DFT results

| Crystal | System | Method | Remark | E_seg relative to a substitutional site in bulk RuAl (negative if bound) [eV] |
|---|---|---|---|---|
| Ta substituting for Al at the Σ3 (112)[1-10] symmetric tilt grain boundary in CsCl-type RuAl | substituting for Al 1.4 Å from the boundary plane, one solute atom per 0.87 nm² | r2SCAN | not checked against measurements; the host has moments that may be an artifact | 0.32 |